| Formula | Case | Method | Remark | Adsorbate binding energy (negative = attractive) [eV] |
|---|---|---|---|---|
| Al(CH3CH(CH2)CH3)3 adsorbed on Al-terminated θ-CuAl2(001) precovered with 7.1 Cl per nm² | 1.83 nm² cell | r²SCAN+rVV10//rev-vdW-DF2 | the same calculation in rev-vdW-DF2 missed its lab check on clean surfaces; the surface itself rearranges; it may split as it lands | -0.98 |